Formula, Symmetry, Case, Method, Remark, Result
In7PAs4Sb2, No. 1, "neutral P_As center (site 4 of 4), 28-atom supercell, elemental reference states", DFT-HSE06, doubtful: it includes the strain energy of another functional's geometry, defect formation enthalpy ΔHf 0.1 eV
Bi2InSb3Te9, No. 156, "Zr_Bi center (site 1 of 2), on 1 of 6 sublattice sites", HSE06+D3(BJ), doubtful: it includes the strain energy of another functional's geometry, substitutional energy -1.5 eV
Nb5Cr, Cmmm, "(010) surface, 20.0 Å film", r²SCAN+rVV10, "doubtful: the k-mesh, or the interpolation on it, may be too coarse", E_vac − EF 4.7 eV
Ti4Nb3Pd, No. 47, -, vdW-DF2, -, density of states N(E) averaged over approximately EF ± 0.4 eV 1.467 states/eV per atom
BaAgVTe3, P21/m, "(010) surface, 8.5 Å film", PBEsol+DMFT, -, maximum dynamically screened moment of a d shell in the paramagnetic state 2.964 μ_B; instantaneous d-shell moment (maximum over sites) 3.158 μ_B
Hf2TiS4Se2, C2/m, -, SevenNet-0+D3(BJ) (machine-learned potential), -, mean atomic volume 21 A^3/atom
ordered Cu2CdSiTe1.5Se2.5, No. 8, -, PET-MAD-S 1.6 (machine-learned potential), -, mean atomic volume 25 A^3/atom
TaFe4Zn, F-43m, "Sc substituting for Ta, 1 in 4", PET-OMat-S (machine-learned potential), -, substitutional energy 0.0 eV